Computed values

Task: estimate the a learned potential, in random cells that it relaxed and DFT didn't result for LaPtAu in P-62m (pair: Au Pt).
Answer: E_ord (MLIP energies, cells relaxed with the MLIP and not DFT) 49 meV atom⁻¹

Task: estimate the a learned potential, in random cells that it relaxed and DFT didn't result for MnFe3In4O12 in P-6m2 (pair: Fe Mn).
Answer: E_ord (MLIP energies, cells relaxed with the MLIP and not DFT) -2 meV atom⁻¹

Q: What does a learned potential, in random cells that it relaxed and DFT didn't give for Hf2Ta4W7 in R-3m (pair: Ta W)?
A: The E_ord (MLIP energies, cells relaxed with the MLIP and not DFT) is 137 meV atom⁻¹.

Task: estimate the a learned potential, in random cells that it relaxed and DFT didn't result for K2LiSb3O9 in Pnn2 (pair: K Li).
Answer: E_ord (MLIP energies, cells relaxed with the MLIP and not DFT) 10 meV atom⁻¹